Calculated properties

BeGeHgTe$_{4}$ (space group No. 82); DFT-HSE06; E$_{form}$ -0.24 eV/atom
AlRuTi (space group No. 107), +6.75% shear strain between [110] and [001]; AM05; density of electronic states g(E) within roughly 0.2 eV on either side of the Fermi level 1.217 states/eV per atom; mean carrier speed at the Fermi energy 1.757 10⁵ m/s; degree of spin polarisation around E$_{F}$ -0.97 %; largest on-site spin moment 0.208 Bohr magnetons